Simulation summary

rev-vdW-DF2 predicts that the band of the O-H stretch of hydrogen-bonded OH bonded to Si (the lower in wavenumber of 2 such; one mode per cell) at the reacting site after the step Hf-O-H* + AlMe3 → Hf-O-AlMe2* + CH4 (earlier: HfCl4 binds at O-H and loses Cl as HCl, then H2O replaces the grafted group's Cl with OH, releasing HCl (three times)) on α-cristobalite SiO2(101) slab bearing 4.9 single silanols (≡Si-OH) per square nanometer of surface (in-plane cell area of 1.6 nm²) (remark: the product may have lower forms) has a mean bond length ⟨r⟩ of the stretching bonds of 1.009 angstrom.